Ti2MnFePt4 [Cmmm] / BEEF-vdW / ΔH_f: -0.68 eV/atom
GaScInN3 [Imm2] / PBE0 / calculated smallest direct gap: 3.295 eV
TiAg [Pmma], (010) plane strained biaxially by -1.2% / HSE06 / calculated band gap: 0.00 eV
Ca3SnSe4 [Pm-3m] / BEEF-vdW / transverse sound velocity v_t of the polycrystalline aggregate: 2.607 km/s / Debye temperature derived from elastic moduli: 284.3 K
InGa3AlAs2Sb3 [Cm], at 3 GPa / PET-MAD-S 1.6 (machine-learned potential) (remark: without LO-TO splitting) / highest-frequency Γ mode without LO–TO splitting: 348 1/cm
Zr2PdN [P6_3/mmc] / r²SCAN / phonon-limited in-plane resistivity ρ_ab at room temperature: 91.36 μΩ-cm / phonon-limited resistivity along the c axis at room temperature: 103.0 μΩ-cm / EPC constant λ: 1.208 / electronic MFP λ_e (T = 300 K): 1.514 nm
AlInSiS [Cc] / PET-MAD-S 1.6 (machine-learned potential) / transverse sound velocity v_t of the polycrystalline aggregate: 2.818 km/s / Debye temperature derived from elastic moduli: 324.3 K
MgAl2Se4 [I-42m] / GGA-PBEsol / average electron effective mass: 0.18 m₀